Calculated properties

aqueous-phase conversion of [V(H2O)6]³⁺ to [V(C2H6O7P2)(H2O)4]⁺ by uptake of C2H6O7P2²⁻ and loss of 2 H2O, ligand, in any protonation state: 1-hydroxyethane-1,1-diphosphonate; ωB97M-V/SMD//B3LYP-D4 with no outer waters (remark: this method missed its lab check; the method's mean absolute error on like measurements is 9.3 log units); log10 of the binding constant at 25 °C: 25.1; standard Gibbs energy of reaction at 25 °C: -143.5 kJ/mol
ligand substitution [Fe(H2O)6]³⁺ + C6H8N3O2⁻ → [Fe(C6H9N3O2)(OH)(H2O)3]²⁺ + 2 H2O in water, ligand, in any protonation state: L-histidinate; PBE0-D3(BJ)/SMD//B3LYP-D4 with no outer waters (remark: the same calculation in ωB97M-V/SMD missed its lab check; the method's mean absolute error on like measurements is 10.0 log units); log10 of the binding constant at 25 °C: 31.9
reaction [VO(H2O)5]²⁺ + HPO4²⁻ ⇌ [VO(HPO4)(H2O)4] + H2O in aqueous solution, ligand, in any protonation state: phosphate; PBE0-D3(BJ)/SMD//B3LYP-D4 with no outer waters (remark: the same calculation in ωB97M-V/SMD missed its lab check; the method's mean absolute error on like measurements is 10.0 log units); log10 of the binding constant at 25 °C: 21.5
the aqueous equilibrium [SnCl2(H2O)] + Cl⁻ ⇌ [SnCl3]⁻ + H2O; ωB97M-V/C-PCM//B3LYP-D4 with no outer waters (remark: the same calculation in ωB97M-V/SMD missed its lab check); log10 of the binding constant at 25 °C: 7.9
ligand substitution [Mo(H2O)6]³⁺ + C5H7O2⁻ → [Mo(C5H7O2)(H2O)4]²⁺ + 2 H2O in water, ligand, in any protonation state: acetylacetonate; r²SCAN-D4/SMD//B3LYP-D4 with 12 explicit outer waters (remark: the same calculation in ωB97M-V/SMD missed its lab check; the method's mean absolute error on like measurements is 2.9 log units); log10 of the binding constant at 25 °C: 16.5
formation of [Ba(NH3)(H2O)8]²⁺ from [Ba(H2O)9]²⁺ and NH3 in aqueous solution with release of H2O; r²SCAN-D4/SMD//B3LYP-D4 with no outer waters (remark: the same calculation in ωB97M-V/SMD missed its lab check; the method's mean absolute error on like measurements is 10.1 log units); log10 of the binding constant at 25 °C: -0.3
the aqueous equilibrium [Cu(C2H4NO2)2(H2O)] + C2H4NO2⁻ ⇌ [Cu(C2H4NO2)3]⁻ + H2O, ligand, in any protonation state: glycinate; ωB97M-V/SMD//B3LYP-D4 with no outer waters (remark: this method missed its lab check; the method's mean absolute error on like measurements is 9.3 log units); log10 of the binding constant at 25 °C: 1.9; standard Gibbs energy of reaction at 25 °C: -11.1 kJ/mol
the aqueous equilibrium [Ag(C2H3N3)(H2O)2]⁺ + C2H3N3 ⇌ [Ag(C2H3N3)2]⁺ + 2 H2O, ligand, in any protonation state: 1,2,4-triazole; PBE0-D3(BJ)/SMD//B3LYP-D4 with no outer waters (remark: the same calculation in ωB97M-V/SMD missed its lab check; the method's mean absolute error on like measurements is 10.0 log units); log10 of the binding constant at 25 °C: 5.0
aqueous-phase ligand substitution [Bi(CH3N5)(OH)(H2O)5]²⁺ + CH2N5⁻ → [Bi(CH3N5)2(OH)2(H2O)]⁺ + 3 H2O, ligand, in any protonation state: 5-aminotetrazolate; LC-ωPBE-D3(BJ)/SMD//B3LYP-D4 with no outer waters (remark: the same calculation in ωB97M-V/SMD missed its lab check; the method's mean absolute error on like measurements is 10.4 log units); log10 of the binding constant at 25 °C: 11.3
aqueous-phase ligand exchange [La(C2O4)(H2O)7]⁺ + C2O4²⁻ → [La(C2O4)2(H2O)4]⁻ + 3 H2O, ligand, in any protonation state: oxalate; PBE0-D3(BJ)/SMD//B3LYP-D4 with no outer waters (remark: the same calculation in ωB97M-V/SMD missed its lab check; the method's mean absolute error on like measurements is 10.0 log units); log10 of the binding constant at 25 °C: 9.3
the aqueous equilibrium [Ga(H2O)6]³⁺ + C7H5N2⁻ ⇌ [Ga(C7H6N2)(OH)(H2O)4]²⁺ + H2O, ligand, in any protonation state: benzimidazole; LC-ωPBE-D3(BJ)/SMD//B3LYP-D4 with no outer waters (remark: the same calculation in ωB97M-V/SMD missed its lab check; the method's mean absolute error on like measurements is 10.4 log units); log10 of the binding constant at 25 °C: 26.3
ligand substitution [La(H3SiO4)(H2O)7]²⁺ + H3SiO4⁻ ⇄ [La(H3SiO4)2(H2O)6]⁺ + H2O in aqueous medium, ligand, in any protonation state: silicate; PBE0-D3(BJ)/SMD//B3LYP-D4 with no outer waters (remark: the same calculation in ωB97M-V/SMD missed its lab check; the method's mean absolute error on like measurements is 10.0 log units); log10 of the binding constant at 25 °C: 8.7
reaction [Ba(H2O)9]²⁺ + C6H4O2²⁻ ⇌ [Ba(C6H4O2)(H2O)6] + 3 H2O in aqueous solution, ligand, in any protonation state: catecholate; LC-ωPBE-D3(BJ)/SMD//B3LYP-D4 with no outer waters (remark: the same calculation in ωB97M-V/SMD missed its lab check; the method's mean absolute error on like measurements is 10.4 log units); log10 of the binding constant at 25 °C: 12.7
reaction [Ge(H2O)4]²⁺ + C3H2O4²⁻ ⇌ [Ge(C3H2O4)(H2O)] + 3 H2O in aqueous solution, ligand, in any protonation state: malonate; r²SCAN-D4/SMD//B3LYP-D4 with no outer waters (remark: the same calculation in ωB97M-V/SMD missed its lab check; the method's mean absolute error on like measurements is 10.1 log units); log10 of the binding constant at 25 °C: 28.8
the aqueous equilibrium [Fe(H2O)6]³⁺ + C5H7NO4²⁻ ⇌ [Fe(C5H8NO4)(OH)(H2O)3]⁺ + 2 H2O, ligand, in any protonation state: L-glutamate; LC-ωPBE-D3(BJ)/SMD//B3LYP-D4 with no outer waters (remark: the same calculation in ωB97M-V/SMD missed its lab check; the method's mean absolute error on like measurements is 10.4 log units); log10 of the binding constant at 25 °C: 36.0
displacement of H2O from [Fe(H2O)6]³⁺ by C7H6N2 to form [Fe(C7H6N2)(H2O)5]³⁺ in aqueous solution, ligand, in any protonation state: benzimidazole; ωB97M-V/SMD//B3LYP-D4 with no outer waters (remark: this method missed its lab check; the method's mean absolute error on like measurements is 9.3 log units); log10 of the binding constant at 25 °C: 4.7; standard Gibbs energy of reaction at 25 °C: -26.9 kJ/mol